Simulation summary

* diamond cubic silicon (space group Fd$\bar{3}$m), molybdenum on a lattice site: r2SCAN with HSE06 band edges (remark: further charges may be stable) E(0/-1) - E$_{VBM}$ 1.12 eV, E$_{CBM}$ - E(0/-1) 0.02 eV; vs expt.: Si (Fd-3m): defect level above the valence band 0.3 eV (for Mo, acceptor)
* Ba$_2$LiN (space group P4$_2$/nmc), (110) surface plane, top layer LiBa, then N: r2SCAN+rVV10 half the trace of the surface stress tensor (tensile positive) 0.3 N/m